Calculated properties

- baddeleyite (zirconia), Ti_{Zr}-V_{O} complex, charge -1, spin 1/2, on the O site with 3 Zr at a mean 2.09 Å, about C1 symmetry, nucleus: O with 2 Zr at 2.03 to 2.12 Å and 1 Ti at 2.04 Å, 2.04 Å from the atom with the most spin: HSE06 a_iso(¹⁷O) 6.32 MHz, anisotropic part b of the ¹⁷O hyperfine interaction (A∥ = a_iso + 2b) -1.28 MHz, site spin magnetisation (Voronoi-cell integration) 0.012 electrons, s-projected spin magnetization within the atom's PAW sphere -0.001 electrons, Np↑ − Np↓ in the atom's PAW sphere -0.006 electrons
- monoclinic hafnium oxide, Lu_{Hf}-Ti_{Hf} complex, charge +2, spin 3/2, about C1 symmetry, nucleus: O with 1 Ti at 1.83 Å, 1 Lu at 2.27 Å and 1 Hf at 2.32 Å, 2.55 Å from the atom with the most spin: DD-PBE0 on HSE06 geometries a_iso(¹⁷O) -11.0 MHz, anisotropic part b of the ¹⁷O hyperfine interaction (A∥ = a_iso + 2b) 5.75 MHz, site spin magnetisation (Voronoi-cell integration) 0.202 electrons
- HZO (space group Pc, No. 7), Mg_{Hf}-W_{Hf} complex, polar orthorhombic phase, Hf and Zr in alternate (001) planes, charge +1, spin 1/2, about C1 symmetry, nucleus: O with 1 Mg at 2.10 Å, 1 Hf at 2.28 Å and 1 Zr at 2.28 Å, with the most spin: HSE06 a_iso(¹⁷O) -48.3 MHz, anisotropic part b of the ¹⁷O hyperfine interaction (A∥ = a_iso + 2b) -129 MHz, nuclear quadrupole coupling constant of ¹⁷O -14.9 MHz, quadrupolar asymmetry parameter ηQ 0.03, site spin magnetisation (Voronoi-cell integration) 0.877 electrons, s-projected spin magnetization within the atom's PAW sphere 0.012 electrons